Simulation summary

diamond cubic Si (space group Fd-3m), Zn on Si's site next to interstitial Fe, charge 0, spin 2, about Cs symmetry, nucleus: Si with 4 Si at 2.34 to 2.36 Å, 4.81 Å from the atom with the most spin, mean of 2 alike; DD-PBE0 on HSE06 geometries (remark: the isotropic part lacks core polarization); isotropic part of the ²⁹Si hyperfine tensor: -6.28 MHz; axial spin-dipolar term b of the ²⁹Si A-tensor (A∥ = a_iso + 2b): -1.55 MHz
4H-SiC (space group P63mc), F on C's site next to a vacancy of Si, 4H polytype, charge +1, spin 1, on the hexagonal site of Si and the quasi-cubic site of C, about Cs symmetry, nucleus: Si with 4 C at 1.83 to 1.91 Å, 1.83 Å from the atom with the most spin, mean of 2 alike, the lower in isotropic coupling's size of 2 such; hybrid DFT (HSE06) (remark: the isotropic part lacks core polarization); isotropic part of the ²⁹Si hyperfine tensor: 12.2 MHz; axial spin-dipolar term b of the ²⁹Si A-tensor (A∥ = a_iso + 2b): -0.29 MHz